DFT results

Within DFT-r2SCAN, SnCuAu [I4/mmm] is found to have a mean atomic volume of 18 Å3/atom. AlY2N3 [Immm] was studied in DFT-PBE, where its mean atomic volume equals 13 Å3/atom. ordered Al0.5Ga0.5Sb [P3m1] (m/n superlattice, m = 3, n = 3) was studied in DFT-r2SCAN, where its mean atomic volume equals 29 Å3/atom. Within PET-MAD-S 1.6+D3(BJ) (machine-learned potential), ordered SrSe0.5S0.5 [P4/mmm] (m/n superlattice, m = 1, n = 1) is found to have a mean atomic volume of 29 Å3/atom.